{"formula": "AlB3Mo2O9", "sg": "P321", "xc": "r²SCAN+DMFT at 600 K, paramagnetic", "maximum instantaneous local moment along a single axis (DMFT) [μ_B]": 3.00, "maximum single-axis long-lived local moment of the paramagnetic phase from DMFT [μ_B]": 2.86, "calculated energy gap of the paramagnetic state from dynamical mean-field theory [eV]": 2.3}
{"formula": "Ca4RuO6", "sg": "R-3c", "xc": "PBEsol+DMFT at 600 K, paramagnetic", "maximum instantaneous local moment along a single axis (DMFT) [μ_B]": 2.04, "maximum single-axis long-lived local moment of the paramagnetic phase from DMFT [μ_B]": 1.67, "paramagnetic DMFT band gap [eV]": 0.5}
{"formula": "Be2O8P2V", "sg": "P21/c", "xc": "r²SCAN+DMFT at 600 K, paramagnetic", "maximum instantaneous local moment along a single axis (DMFT) [μ_B]": 3.01, "maximum single-axis long-lived local moment of the paramagnetic phase from DMFT [μ_B]": 3.00, "calculated energy gap of the paramagnetic state from dynamical mean-field theory [eV]": 3.9}
{"formula": "Tl3PbNi4O14", "sg": "R-3m", "xc": "r²SCAN+DMFT at 600 K, paramagnetic", "maximum instantaneous local moment along a single axis (DMFT) [μ_B]": 2.83, "maximum single-axis long-lived local moment of the paramagnetic phase from DMFT [μ_B]": 2.79}
{"formula": "BiNi2ScO6", "sg": "Pmc21", "xc": "r²SCAN+DMFT at 600 K, paramagnetic", "maximum instantaneous local moment along a single axis (DMFT) [μ_B]": 1.43, "maximum single-axis long-lived local moment of the paramagnetic phase from DMFT [μ_B]": 0.77, "calculated energy gap of the paramagnetic state from dynamical mean-field theory [eV]": 0.0}
{"formula": "BaCoN", "sg": "Pnma", "xc": "r²SCAN+DMFT at 600 K, paramagnetic", "maximum instantaneous local moment along a single axis (DMFT) [μ_B]": 1.66, "maximum single-axis long-lived local moment of the paramagnetic phase from DMFT [μ_B]": 1.00, "paramagnetic DMFT band gap [eV]": 0.0}
{"formula": "O4VW", "sg": "Pbcn", "xc": "PBEsol+DMFT at 600 K, paramagnetic", "maximum instantaneous local moment along a single axis (DMFT) [μ_B]": 2.93, "maximum single-axis long-lived local moment of the paramagnetic phase from DMFT [μ_B]": 2.79, "paramagnetic DMFT band gap [eV]": 1.0}
{"formula": "Fe3InRh4", "sg": "P4/mmm", "xc": "r²SCAN+DMFT at 600 K with a fixed double counting, paramagnetic", "maximum instantaneous local moment along a single axis (DMFT) [μ_B]": 3.07, "maximum single-axis long-lived local moment of the paramagnetic phase from DMFT [μ_B]": 2.92}